{"compound": "HfNb8B12", "space_group": "Immm", "method": "r2SCAN", "elastic modulus c44 [GPa]": 241, "elastic modulus c55 [GPa]": 210, "elastic modulus c66 [GPa]": 255}
{"compound": "Rb2KIrO6", "space_group": "Fm-3m", "method": "r2SCAN", "binding energy per atom relative to free atoms (SOC included) [eV per atom]": 3.69}